a-InZnO (In:Zn = 1:3), Zn atom (neighbours O at 1.87, 1.92, 2.03 and 2.48 Å; nearest metal In at 2.77 Å; 2.54 Å from the defect) at an O vacancy (charge +2; the missing O was bonded to 4 Zn; nearest metals Zn at 2.2 Å, Zn at 2.4 Å, Zn at 2.5 Å, Zn at 2.8 Å and Zn at 3.5 Å) by HSE06 ΔSCF on r²SCAN geometries (remark: not checked against measurements; a learned potential made the glass; without the cell's charged background, about 0.2 eV higher per unit of positive charge) → E$_{B}$(Zn 2p) − ⟨E$_{B}$(Zn 2p, defect-free film)⟩ 0.87 eV
a-InZnO (In:Zn = 1:1), Zn atom (neighbours O at 1.90, 1.94, 2.03 and 2.18 Å; nearest metal In at 2.77 Å; 2.93 Å from the defect) at interstitial H (charge +1; as a hydroxyl; nearest metals Zn at 2.5 Å, Zn at 2.5 Å, Zn at 2.5 Å, In at 2.7 Å and In at 2.8 Å) by HSE06 ΔSCF on r²SCAN geometries (remark: not checked against measurements; a learned potential made the glass; includes a lasting rearrangement of the glass; without the cell's charged background, about 0.2 eV higher per unit of positive charge) → E$_{B}$(Zn 2p) − ⟨E$_{B}$(Zn 2p, defect-free film)⟩ 0.90 eV
a-InZnO (In:Zn = 1:5), Zn atom (with a share of the trapped electrons; neighbours O at 1.97, 2.04 and 2.10 Å; nearest metal Zn at 2.58 Å; 1.64 Å from the defect) at an O vacancy with one H 2.2 Å away (charge -1; as H on metal; the missing O was bonded to 4 Zn; the metals nearest to the vacant site are Zn at 1.6 Å, Zn at 1.6 Å, Zn at 1.9 Å, Zn at 2.3 Å and Zn at 3.4 Å) by r²SCAN ΔSCF (remark: not checked against measurements; a learned potential made the glass; it may ionize in a larger cell; metals trap two of the electrons, and in HSE06 such forms are almost never as stable as charge +1; without the cell's charged background, about 0.2 eV higher per unit of positive charge) → E$_{B}$(Zn 2p) − ⟨E$_{B}$(Zn 2p, defect-free film)⟩ -0.09 eV